ordered Cd$_{0.75}$Hg$_{0.25}$S$_{0.75}$Se$_{0.25}$ (P4/mmm) / DFT (r2SCAN) / length of lattice vector a 5.560 angstrom / lattice constant c 5.508 angstrom / ρ$_{calc}$ 6.953 g/cm3 / average nearest-neighbor distance ⟨d$_{NN}$⟩ 2.754 angstrom
Ti$_3$C$_2$N (Immm), under 6 GPa / DFT (r2SCAN) / length of lattice vector a 3.019 angstrom / unit-cell parameter b 4.264 angstrom / lattice constant c 9.069 angstrom / ρ$_{calc}$ 5.167 g/cm3 / average nearest-neighbor distance ⟨d$_{NN}$⟩ 2.130 angstrom / shortest center-to-vertex distance in the C coordination polyhedron 2.129 angstrom
NbTaTi (P3m1) / DFT-PBEsol / length of lattice vector a 4.591 angstrom / lattice constant c 2.826 angstrom / ρ$_{calc}$ 10.36 g/cm3 / average nearest-neighbor distance ⟨d$_{NN}$⟩ 2.780 angstrom
SnCd$_2$S$_3$ (C2/m), Immm-type ordering / DFT (r2SCAN) / length of lattice vector a 6.881 angstrom / unit-cell parameter b 11.73 angstrom / lattice constant c 3.926 angstrom / ρ$_{calc}$ 5.609 g/cm3 / average nearest-neighbor distance ⟨d$_{NN}$⟩ 2.728 angstrom